Computed values

formula	symmetry	case	theory	remark	result
Si3Ge (P-4m2) with As on 12.5% of the Ge sites (1.5×10²¹ cm⁻³)	-	ordered alloy, periodic array of neutral dopants, at the undoped r2SCAN lattice, no spin-orbit coupling	HSE06 on r²SCAN geometries	this method missed its lab check	calculated change in Eg with doping (host-like valence edge to host-like conduction edge) -0.161 eV
wurtzite AlN alloyed with Cr at 8.33% of the cation sites	-	cell and ions relaxed to zero stress, single Al44Cr4N48 SQS cell	r²SCAN+rVV10	-	CN_eff(Al) 4.0; average bond distance of Al to its bonded neighbors 1.890 Å; CN_eff(Cr) 4.0; average bond distance of Cr to its bonded neighbors 1.967 Å; CN_eff(N) 4.0; average bond distance of N to its bonded neighbors 1.895 Å
orthorhombic TiSi2	No. 70	random vacancies on the Ti sublattice, Ti-site fraction 9%, overall site fraction 2.9/100, no phonons, direction-averaged	r²SCAN + Kubo-Greenwood on PBEsol geometries	not checked against measurements	ρ0 75.7 μΩ-cm; residual electrical resistivity normalized by defect concentration 26 μΩ cm per % of sites
SiClI* -> SiCl* + I* on RhSi(011) with the MnP structure, Si-terminated, in the b < a < c setting	-	-	r²SCAN+rVV10//rev-vdW-DF2	the same calculation in rev-vdW-DF2 missed its lab check	reaction barrier measured from the adsorbed reactant 0.36 eV
In2O3 in the amorphous phase	-	O atom (bonded to 4 In; 3.54 Å from the defect) at an O vacancy holding one H (charge +1; as H on metal; the missing O was bonded to 4 In; nearest metals In at 1.8 Å, In at 2.6 Å, In at 2.6 Å, In at 3.6 Å and In at 3.6 Å)	DFT (r2SCAN)	such values missed their lab check; a learned potential made the glass; includes a lasting rearrangement of the glass	¹⁷O C_Q -1.93 MHz; EFG asymmetry parameter η 0.61
a-InGaZnO4 (cooling rate 270 K/ps)	-	Zn atom (bonded to 4 O; to 5 O without the defect; 3.00 Å from the defect) at interstitial H (charge -1; as H on metal; nearest metals Zn at 1.6 Å, In at 1.8 Å, Zn at 3.0 Å, Ga at 3.2 Å and In at 3.3 Å)	DFT (r2SCAN)	not checked against measurements; a learned potential made the glass; usually not the lowest form at this charge; includes a lasting rearrangement of the glass; without the cell's charged background, about 0.2 eV higher per unit of positive charge; with the core hole its sign may differ	Zn 1s BE shift (initial state only) vs. mean Zn BE of the defect-free film 0.36 eV; initial-state zinc 1s core-electron binding energy minus that of the same atom without the defect 0.24 eV
third transition state in the aqueous cleavage of the Si-O bond of SiH2(OSiH3)-OSiH3 (a cluster model of hydrogen silsesquioxane) by HF with H3O⁺	-	3 further explicit waters, etchant at 1 mol/L, its parts already together, associative path; at this point: Si-O breaks and 3 H transfers	B3LYP-D4/C-PCM	-	d(Si–O) for the bond to the leaving group 1.802 Å; magnitude of the imaginary wavenumber 568 cm^-1
an interstitial N2 molecule in amorphous In-Zn oxide (In:Zn = 1:2)	-	charge 0, as an N2 molecule, with N bonded to no metal, and N bonded to Zn at 2.39 Å	DFT (r2SCAN)	a learned potential made the glass	N–N bond length 1.097 Å; highest defect-mode frequency in the harmonic, fixed-host approximation 2340 cm^-1; mean Bader atomic charge QB of the specified N atoms -0.07 e
clean Si(100) surface in the p(2×2) buckled-dimer reconstruction	-	etch step CH3Cl(g) → CH3 (on 1 Si) + Cl (on 1 Si) (CH3Cl breaking its C-Cl bond), 1.18 nm² surface cell	HSE06-D3(BJ)//r²SCAN+rVV10	not checked against measurements; its electronic state is in doubt	E_rxn at the lowest-energy site found, separated reactants → product -3.40 eV
reaction TaNBr* + H* → TaN* + HBr* on N-terminated ε-TaN(10-11)	-	-	harmonic transition-state theory on RPBE//rev-vdW-DF2	probably too high; only an estimate, as no saddle converged	log10 k_fwd (s⁻¹ per site, unit coverages) at 200 °C -22.8; log10 k_fwd (s⁻¹ per site, unit coverages) at 300 °C -16.4; log10 k_fwd (s⁻¹ per site, unit coverages) at 400 °C -11.8; log10 of the reverse rate constant in s⁻¹ at 300 °C, per site at unit coverages 8.1
amorphous Al2O3 with 7.2 F per nm²	-	reaction aniline → NHPh* + H* (by N-H scission), 1.11 nm² cell, gas at 10 Pa	transition-state theory on rev-vdW-DF2//r²SCAN+rVV10	this method missed its lab check on sticking probabilities; includes a rearrangement of the surface; one patch of a glass that a learned potential made; the product can fall back, so it assumes a further step that takes 1 s; the slab has a lower form; with estimated vibrations	log₁₀ of the net reaction rate per surface site (s⁻¹) at 150 °C, side reactions ignored -17.6; log₁₀ of the net reaction rate per surface site (s⁻¹) at 250 °C, side reactions ignored -14.3; log₁₀ of the net reaction rate per surface site (s⁻¹) at 350 °C, side reactions ignored -12.3; log₁₀ of the net reaction rate per surface site (s⁻¹) at 450 °C, side reactions ignored -12.2
amorphous In-Zn mixed oxide with a molar In-to-Zn ratio of 1:1	-	O atom (bonded to 2 In and 2 Zn at 1.92 to 2.49 Å), quenched structure 3, no defects	r²SCAN with semicore states	such values missed their lab check; a learned potential made the glass	¹⁷O C_Q 1.51 MHz